Computed values

Compound; Space group; System; Functional; Remark; Result
rhombohedral AlLaO3; -; Ga atom occupying an Al lattice site; HSE06; this charge state isn't settled; "distance between Ga and its nearest neighbor O in the +2 charge state 1.81 Å; off-center displacement of Ga (charge state +2) 0.28 Å; distance between Ga and its nearest neighbor O in the 0 charge state 1.95 Å; off-center displacement of Ga (charge state 0) 0.00 Å"
a single Mo adatom on Pt(111) under 3% of biaxial tension; -; -; RPBE; not checked against measurements; minimum activation energy for surface diffusion by hopping 0.590 eV
OH⁻ attack in water that cleaves the Ge–O bond of Ge(OH)3-OSiH3 (a molecular model of SiGe oxide); -; associative pathway, 6 additional explicit waters, etchant concentration 1 mol/L; LC-ωPBE-D3(BJ)/SMD//B3LYP-D4; "this method missed its lab check; in ωB97M-V/SMD it lies below a neighboring minimum, so is no barrier from that side"; relative Gibbs energy of TS2 (hydrogen transfer, 25 °C, separated reactants as zero) 10.3 kJ/mol
GaMe3 adsorbed on 4H-SiC(000-1), with one H on each top C atom; -; coverage 1.02 per nm², intact; r²SCAN+rVV10; not checked against measurements; E_slab+ads − E_slab − E_ads,free -0.45 eV
Rh(C2H4)_ads → Rh_ads + C2H4_ads on rhodium (100); -; -; rev-vdW-DF2; an earlier saddle may be higher; "length of the breaking Rh-C bond in the transition state 3.19 Å; magnitude of the imaginary frequency at the transition state in the rigid-slab approximation 94 cm⁻¹; q_Bader(ads) at the TS -0.14 e; zero-point energy correction to the forward activation energy -0.05 eV"
Si; -; Ni interstitial next to a substitutional S atom, charge +1, spin 1/2, about C1 symmetry, nucleus: Si with 1 S at 2.32 Å and 3 Si at 2.34 to 2.37 Å, 4.21 Å from the atom with the most spin; HSE06; the isotropic part lacks core polarization; "A_iso(²⁹Si) -4.75 MHz; ²⁹Si anisotropic HFCC A_aniso (A∥ = A_iso + 2A_aniso) -5.35 MHz"
I41/amd TiO2 (anatase) as a freestanding (110) slab 12 cation layers thick; -; 1 HF(ads) per side per cell, cell area 25 Å²; r²SCAN+rVV10; not checked against measurements; "cation layer 1–2 spacing (surface layer = 1, avg. of both sides) 1.188 Å; cation layer 2–3 spacing (surface layer = 1, avg. of both sides) 1.414 Å; cation layer 3–4 spacing (surface layer = 1, avg. of both sides) 1.277 Å; cation layer 4–5 spacing (surface layer = 1, avg. of both sides) 1.378 Å; cation layer 5–6 spacing (surface layer = 1, avg. of both sides) 1.296 Å; cation layer 6–7 spacing (surface layer = 1, avg. of both sides) 1.370 Å"
wurtzite ZnO; P63mc; Na on Zn's site next to S on O's site, charge 0, spin 1/2, about C3v symmetry, nucleus: O with 4 Zn at 1.96 to 1.98 Å, 3.21 Å from the atom with the most spin, mean of 3 alike; DD-PBE0 on HSE06 geometries; "this charge is never the stable one; the sign means little, as η is near 1"; ¹⁷O quadrupole coupling constant -0.53 MHz
reaction Co(Me-amd)2* + H* → Co(Me-amd)* + HMe-amd* on Co/Si-terminated CoSi(100) precovered with 10.2 H per nm²; -; 1.56 nm² cell, HMe-amd: N,N'-dimethylacetamidine, Me-amd: N,N'-dimethylacetamidinate; harmonic transition-state theory on optB88-vdW//rev-vdW-DF2; "the same calculation in rev-vdW-DF2 missed its lab check on clean surfaces' barriers; a lower minimum lies just before the saddle; DFT didn't follow the whole path; may be too fast, as any rise to the separated fragments isn't counted"; "log10(k_f/s⁻¹) at 200 °C, per site at unit coverages -1.1; log10(k_f/s⁻¹) at 300 °C, per site at unit coverages 1.5; log10(k_f/s⁻¹) at 400 °C, per site at unit coverages 3.4"
Ge; Fd-3m; Hf on Ge's site at the 90° Shockley partial, Burgers vector 1/6⟨112⟩, line along ⟨110⟩, glide plane (111), core structure: glide set, with the double-period reconstruction, one defect per 16.1 Å of line; dielectric-dependent r²SCAN hybrid on r²SCAN geometries; "the same calculation in r2SCAN missed its lab check in Si; an electronic state is unsure"; defect–dislocation binding energy for q = 0, positive for attraction 1.27 eV
monoclinic HfO2; P2_1/c; Si atom occupying a Hf lattice site next to a C atom occupying an O lattice site, q = -1, S = 1/2, 4-fold coordinated O site with a mean Hf–O distance of 2.20 Å, approximate C1 symmetry; r²SCAN on HSE06 geometries; this charge is never the stable one; "N↑ − N↓ summed over all C atoms 0.71 electrons; N↑ − N↓ summed over all Hf atoms 0.10 electrons; N↑ − N↓ summed over all O atoms 0.19 electrons; N↑ − N↓ summed over all Si atoms 0.00 electrons"
clean AlAs(110); -; reaction N (adatom) + As (top layer) → N (top layer) + As (adatom) (incorporation of an adatom), 1.36 nm² cell; r²SCAN+rVV10; "not checked against measurements; includes a rearrangement of the surface"; energy change on incorporation (negative if favorable) -1.48 eV
thermal ALD of Mo2N on Mo/N-terminated β-Mo2N(001) from MoI4, then (CH3)3CNH2; -; doses: 10 Pa for 2 s then 100 Pa for 10 s, with 5 s purges; a mean-field microkinetic model on optB88-vdW//rev-vdW-DF2 (worse than guessing on published processes); "this model missed its lab check; the model lacks some of a nitride's states, so a lack of growth may be false; growth from the precursor alone may be false; no growth of Mo2N, with solid MoI2 favoured; that may be false, as this functional puts deposition too far uphill"; "net growth per cycle of molybdenum at a deposition temperature of 100 °C 0.00 atoms/nm²; net growth per cycle of nitrogen at a deposition temperature of 100 °C 0.00 atoms/nm²"
theta-Al2O3; C2/m; Mg on Al's site next to Si on Al's site, charge +1, spin 1/2, on the Al site with 4 O at a mean 1.77 Å and the Al site with 6 O at a mean 1.93 Å, about C1 symmetry, nucleus: O with 3 Al at 1.77 to 1.88 Å, 2.6 Å from the atom with the most spin; PBEsol on HSE06 geometries; HSE06, which gave the structure, may spread the hole too far; "¹⁷O isotropic hyperfine coupling constant -8.50 MHz; ¹⁷O anisotropic HFCC A_aniso (A∥ = A_iso + 2A_aniso) -12.7 MHz; ¹⁷O quadrupole coupling constant 3.08 MHz; atomic spin population (Voronoi partitioning) 0.079 electrons"
Zn2SnO4 (P4122), with 3.12% of O replaced by H (1.5 × 10^21 cm^-3); -; ordered neutral dopants, site coordinated by 3 Zn + 1 Sn, undoped-host r2SCAN lattice, point symmetry 1, no SOC; HSE06 on r²SCAN geometries; not checked against measurements; E_F − E_C (undoped host with the same number of electrons in jellium) 1.439 eV
HfO4Si; I4_1/amd; Co atom occupying a Hf lattice site, spin state with total moment 4 μB for defect charge -1 and 3 μB for defect charge -2; r2SCAN; such values missed their lab check; "spectral width of the emission at T = 0 K (e⁻ capture, initial q = -1) 0.52 eV; emission FWHM at 0 K for hole capture in charge state -2 0.49 eV"
an extra Pd atom in amorphous MoN; -; relaxed from the largest voids, mean over sites; PBEsol on r²SCAN geometries; "the same calculation in r2SCAN missed its lab check; a learned potential made the glass; some hops end in hardly any well; an estimate, as the glass settled further at some sites; the glass settled further at some sites; single hops understate the barrier to diffusion"; solution energy at the saddle point of the lowest-barrier hop, relative to bulk Pd 2.08 eV
non-crystalline In-Ga oxide of metal composition In:Ga = 2:1; -; O atom (bonded to 1 In and 2 Ga at 1.86 to 2.15 Å) (the lower in coupling of 2 such), no defects, quench #4; r²SCAN with semicore states; "such values missed their lab check; a learned potential made the glass"; ¹⁷O quadrupolar coupling constant C_Q 5.90 MHz
interstitial-type Ag defect near the boundary of non-crystalline Al2O3 on non-crystalline InGa3Zn2O8; -; 1.5 Å inward from interface 2 in amorphous InGa3Zn2O8, bonded to 4 O at q = +3 and to 3 O + 1 Zn at q = +1; HISS; "one site in one model; shallow levels aren't counted; includes a wider rearrangement of the stack; the defect moves or rebonds away from this site"; "stable charge state at the a-InGa3Zn2O8 VBM 3 e; stable charge state at the CBM of amorphous InGa3Zn2O8 1 e"
cubic diamond (C); -; substitutional Sn atom next to a substitutional Mg atom, +2 charge state, spin-1, near-C_3v symmetry; DD-PBE0 on HSE06 geometries; probably depends on the cell's size; "N↑ − N↓ summed over all C atoms 1.95 electrons; N↑ − N↓ summed over all Mg atoms 0.03 electrons; N↑ − N↓ summed over all Sn atoms 0.02 electrons"
SiO2 on polar 4H-SiC surfaces; -; "O atom (bonded to 1 Si at 1.60 Å and 1 Sb at 2.01 Å with an angle of 112°; bonded to the added Sb; 2.9 Å into the amorphous SiO2 from the interface at the Si face (0001) of 4H-SiC) at a Si dangling bond (backed by three O) with Sb in place of the Si (charge 0; 4.8 Å into the amorphous SiO2 from the interface at the Si face (0001) of 4H-SiC) in a stack"; r²SCAN ΔSCF on HSE06 geometries; "atoms' shifts narrowly missed their lab check; one small model of the interface"; E_B − ⟨E_B⟩ for O 1s (average taken inside the amorphous SiO2 without the defect) -1.20 eV
zinc blende AlN with In on 8.33% of the cation sites and La on 8.33% of the cation sites; -; stress-free, one quasi-random Al40In4La4N48 cell; r²SCAN+rVV10; -; "mean q_B(Al) 2.48 e; mean q_B(La) 1.79 e; mean q_B(In) 1.48 e; mean q_B(N) -2.34 e"
amorphous Ga-Zn oxide (Ga:Zn = 1:1); -; "Ga atom (bonded to 4 O; 3.04 Å from the defect) at interstitial H (charge -1; as a hydroxyl; nearest metals Ga at 2.3 Å, Zn at 2.4 Å, Zn at 2.6 Å, Zn at 2.7 Å and Zn at 2.9 Å)"; r2SCAN; "not checked against measurements; a learned potential made the glass; metals trap two of the electrons; without the cell's charged background, about 0.2 eV higher per unit of positive charge; with the core hole its sign may differ"; "Ga 1s binding energy shift without final-state effects, relative to the Ga average in the defect-free film 0.04 eV; initial-state contribution to the Ga 1s binding energy shift, referenced to the same atom with no defect present -0.39 eV"
ordered Hf0.5Zr0.5O2; Pc; H interstitial next to a Sc atom occupying a Hf lattice site, spin state with total moment 1 μB for defect charge -1 and 0 μB for defect charge -2; r2SCAN; one charge is never the lowest (negative U); "mass-weighted structural difference ΔQ = (Σ m_i ΔR_i²)^½ between charge states -1 and -2 5.56 amu^½ Å; maximum ionic displacement between the -1 and -2 charge states 0.68 Å"
bimolecular gas-phase exchange TaCl5 + Ga(CH3)3 → Ta(CH3)Cl4 + Ga(CH3)2Cl; -; -; PBE0-D3(BJ)//ωB97X-D3(BJ); not checked against measurements; Δ_rH(298 K) -21.3 kJ/mol
Cu; Fm-3m; randomly placed Ta atoms on Cu sites, concentration of 2.9 per 100 host sites, no thermal vibrations, isotropic average; PBEsol + Kubo-Greenwood; -; "residual resistivity ρ_0 36.5 μΩ cm; residual resistivity per unit defect concentration 13 μΩ cm per % of sites"
short-circuited RuO2(100)/Pca2_1-Hf0.5Zr0.5O2(001)/RuO2(100) heterostructure with each electrode terminated by its O plane; -; 8 cation planes thick, ordered alloy, rutile RuO2 strained to fit the film, abrupt single-domain model, polarization counted from cubic fluorite, with 1/2 O added for each outermost cation at its top interface, polarized away from the top interface, at the interface that the polarization points away from; r²SCAN+rVV10; "not checked against measurements; the film became distorted at an interface; the film reconstructed here"; "number of contacts per unit area between film Zr and electrode O atoms 3.8 per nm²; length of the shortest contact between zirconium in the film and oxygen in the electrode 2.12 Å; ⟨d⟩ of Zr(film)–O(electrode) contacts 2.43 Å; number of contacts per unit area between film Hf and electrode O atoms 2.5 per nm²; length of the shortest contact between hafnium in the film and oxygen in the electrode 2.17 Å; ⟨d⟩ of Hf(film)–O(electrode) contacts 2.24 Å"
aqueous conversion of [Sn(C6H4O2)2]²⁻ (distorted seesaw, singlet, ligand bound by 4 phenolic O) to [Sn(C6H4O2)2(H2O)]²⁻ (seesaw, singlet, ligand bound by 3 phenolic O); -; "balanced by liquid water; ligand, in any protonation state: catecholate"; ωB97M-V/SMD//B3LYP-D4 with no outer waters; not checked against measurements; standard ΔG at 25 °C 27.1 kJ/mol
PF3 adsorbate on NiAl(100), Al-terminated; -; -; detailed balance with unit sticking on RPBE//rev-vdW-DF2; the same calculation in rev-vdW-DF2 missed its lab check on binding energies; "desorption rate constant at 200 °C, log10(k/s⁻¹) -0.4; desorption rate constant at 300 °C, log10(k/s⁻¹) 2.4; desorption rate constant at 400 °C, log10(k/s⁻¹) 4.4"
atomic oxygen adsorbed on the Ni–Si-terminated (010) surface of NiSi; -; axes b < a < c, the most weakly bound atom of an adsorbed layer of 10.4 O atoms/nm² (6 per cell), with the others left on the surface, most stable site; rev-vdW-DF2; -; "ν_min(O) (lowest of 3 modes, fixed host) 221 cm⁻¹; O vibrational frequency (second highest of three modes, frozen lattice) 555 cm⁻¹; vibrational wavenumber of O in the frozen host (highest of its three modes) 761 cm⁻¹"
otherwise clean GaAs(110) surface; -; reaction Cl* → Cl(g) (desorption of a radical) at a surface Ga atom, adjacent to a bare arsenic site, in-plane cell area 1.35 nm²; HSE06-D3(BJ)//r²SCAN+rVV10; "not checked against measurements; its electronic state is in doubt"; energy of desorption 2.44 eV
cubic In2O3; -; In-site vacancy next to a Mg atom occupying an In lattice site, first In site 6-coordinate by O, mean 2.18 Å, second In site 6-coordinate by O, mean 2.19 Å, spin-only moments 4 μB (charge +2) and 3 μB (charge +1); DD-r²SCAN + one-dimensional multiphonon theory with HSE06 coupling; "the same atoms are lower as another defect; the host also self-traps holes; the repulsion is overstated; such values missed their lab check badly, and real capture can be far faster"; σ_p(T = 300 K) for direct multiphonon capture of a hole at a defect of charge +1 3.2e-21 cm²